First-principles data

At the PET-OMat-S (machine-learned potential) level, LaCoAl₂ (Cmmm) (under biaxial strain of +3% in the (001) plane) shows a volume of 20.6 A^3/atom.

At the DFT (PBEsol) level, ordered Hf₀.₅Zr₀.₅C (R3̄m) shows a volume of 12.5 A^3/atom.